Calculated properties

According to WC, Pb4Te3Se (Pm-3m) (remark: doubtful: it includes the strain energy of another functional's geometry) has an excess enthalpy over a mechanical mixture of Fm3̄m PbTe and Fm3̄m PbSe of 25.46 meV atom⁻¹.